Simulation summary

[HSE06 hybrid DFT] Ga3VO7 in R3m, #160: computed direct band gap = 5.02 eV, computed Eg (with SOC) = 4.99 eV
[r²SCAN+rVV10] CuCrP2S6 in P21/c, #14 (remark: the magnetic order is undecided): maximum magnetic moment on an individual atom = 2.76 μ_B, magnetization = 0.00 T, min(E_non-FM) − EFM = 0.0 meV per magnetic atom
[r2SCAN meta-GGA] NaInS2 in R-3m, #166: calculated density = 3.99 g cm⁻³, ΔE vs. competing phases = -72 meV/atom, atomisation energy per atom = 3.45 eV/atom
[HSE06 hybrid DFT] HgCdTe2 in R3m, #160: computed direct band gap = 0.53 eV, computed Eg (with SOC) = 0.23 eV
[r2SCAN meta-GGA] CaNiCo2O6 in Cm, #8: bulk modulus = 133 GPa
[r2SCAN meta-GGA] La4MgAl2SiO12 in R-3, #148: static k value = 28.7
[Eliashberg theory (on r²SCAN's linear response, with PBEsol's spin-orbit correction)] Th3PaC4 in Fmm2, #42, spin-orbit: if heavy: ξ_clean (r²SCAN, incl. spin-orbit coupling correction, if any) = 88 nm, r2SCAN pairing gap variation over the Fermi surface, with spin-orbit correction if any = 33 %, λ⟨ω²⟩ (r2SCAN, with any SOC correction) = 644 meV²
[r2SCAN meta-GGA] NiCo3O7 in P-1, #2: cell volume per atom = 8.7 Å³ per atom
[Boltzmann equation in r²SCAN] dolomite-type MgSn(BO3)2, temperature: 300: average lattice thermal conductivity at 300 K from the Boltzmann transport equation with r2SCAN = 15.62 W/mK, minimum over directions of the r2SCAN lattice thermal conductivity (LTC) at 300 K = 12.2 W/mK, max-to-min anisotropy ratio of the phonon thermal conductivity at 300 K from r²SCAN BTE calculations = 1.43, mean relative phonon linewidth at 300 K (BTE, r2SCAN) = 0.79 %, coherence fraction κC/(κP + κC) at 300 K from r2SCAN BTE calculations = 1.58 %
[r2SCAN meta-GGA] Ba2CuTe4 in P-4m2, #115: cell volume per atom = 33.0 Å³ per atom
[r2SCAN meta-GGA] Y4Zr3O12 in P-1, #2, (01-2) facet: surface formation energy = 0.99 J/m2
[r²SCAN+rVV10] Mg3HgTe4 in P-4m2, #115: cell volume per atom = 33.7 Å³ per atom